Simulation summary

Calculations on dichloro(tetramethylethylenediamine)cobalt adsorbed on α-cristobalite SiO2(101) with 4.9 single silanols per nm² (non-dissociative adsorption, θ = 0.61 nm⁻²) with ωB97M-V//r²SCAN+rVV10 (remark: the same calculation in r2SCAN+rVV10 missed its lab check) yield an adsorption energy (negative if bound) of -1.29 eV.